When a Ni interstitial defect (Niᵢ) in Hf₃N₄Y [P6₃/mmc] is calculated with DFT (r2SCAN), the binding energy Eb of one inserted Ni atom is -5.35 eV, the ΔV on adding one Ni atom is 16.5 Å^3 and the change in the cell's net magnetic moment due to a single nickel interstitial is 0.00 μ_B.
When AlGa₂₄In₇N₃₂ [P4̄3m] is calculated with r2SCANh, the magnetization M is 0.00 μB/atom.
We ran DFT (r2SCAN) on Al₂BaGe₂ [P3̄m1] and found that its crystal density is 4.51 g/cm3, its decomposition energy (negative if stable) is 17 meV/atom, its E_coh per atom is 3.88 eV atom⁻¹ and its Fermi-level density of states is 0.07 per eV per atom.
We ran DFT (r2SCAN) on Mo₂Ta [I4/mmm] and found that its volume is 16.3 A^3/atom.
We ran hybrid DFT (HSE06) on La₁₂Se₂₈Sn₅ [P1] and found that its calculated band gap in the presence of spin-orbit coupling is 1.40 eV.
When Al₈In₈MgO₃₂Zn₇ [Fmm2] is calculated with r2SCANh, the calculated band gap in the presence of spin-orbit coupling is 3.23 eV, the crystal density is 5.52 g/cm3 and the decomposition energy (negative if stable) is 97 meV/atom.
We ran the study of adsorption in HSE06 (starting from r2SCAN's structures) on the (011) surface of Ni6MnO8 [Cmmm] (slab: large) and found that its energy of adsorption of OH from the Heyd–Scuseria–Ernzerhof (HSE06) functional is 0.82 eV.
We ran DFT (r2SCAN) on F₄₈In₈RuSc₇ [R3̄] and found that its modulus of elasticity in shear is 24 GPa and its elastic modulus is 47 GPa.
When Bi₃InTe₆ [Cm] is calculated with hybrid DFT (HSE06), the calculated energy gap is 0.70 eV.
When a neutral missing C atom (v_C) in CInZr₂ MAX phase (carbon chemical potential at its upper limit) is calculated with DFT (r2SCAN), the ΔEf is 3.59 eV.
When Al₂Cu₄Ti₃(112̄0) surface [P3̄m1] is calculated with DFT (r2SCAN), the work function is 4.40 eV.
When Sc2Si2O7 [P21/c] is calculated with DFT (r2SCAN), the formation enthalpy is -3.38 eV atom⁻¹.
We ran DFT (PBEsol) on CaMoO₃(121) surface [Pnma] and found that its E_surf is 1.45 J m-2.
We ran r2SCAN+rVV10 on indium(III) phosphide(331) surface (remark: may be polar) and found that its E_surf is 1.11 J m-2. In experiments on InP (F-43m), the surface energy is 0.86 J/m² (single crystal, (110) face, indentation bend fracture).
We ran DFT (r2SCAN) on BaO₂Sr [I4₁/amd] and found that its crystal density is 5.54 g/cm3, its decomposition energy (negative if stable) is 29 meV/atom and its E_coh per atom is 5.22 eV atom⁻¹.
When Li6Ni9(PO4)8 [P-1] is calculated with r2SCAN+U, the bulk modulus B is 81 GPa.
When KAlO2 [Fd-3m] is calculated with r2SCAN+rVV10, the modulus of elasticity in shear is 41 GPa and the elastic modulus is 108 GPa.
When calcium silicofluoride [R3̄] is calculated with hybrid DFT (HSE06), the calculated min. direct gap is 9.71 eV, the crystal density is 2.49 g/cm3 and the decomposition energy (negative if stable) is -68 meV/atom. Experimentally, CaSiF6 (phase not stated) has a density of 2.66 g/cm³ (291 K).
When Na₂S₃Zn₂(100) surface [C2/c] is calculated with r2SCAN+rVV10, the E_surf is 0.50 J m-2.
We ran r2SCAN+rVV10 on CaLa₂Te₄ [I4̄2d] and found that its volume is 32.0 A^3/atom.
When CMn₃Sn [Pm3̄m] is calculated with DFT (r2SCAN), the magnetization M is 0.00 μB/atom. Experiment gives it a saturation moment per atom of 0.42 μB (perovskite, ferromagnetic, per Mn atom).
When BCaNi₄(112̄0) surface [P6/mmm] (spin polarization neglected) is calculated with DFT (r2SCAN), the E_surf is 1.98 J m-2.
When Ca₂MoO₅(010) surface [C2] is calculated with DFT (r2SCAN) (remark: may be polar), the E_surf is 0.81 J m-2.
We ran DFT (r2SCAN) on the (021) surface of InAlTe3 [Cc] and found that its E_surf is 0.37 J m-2.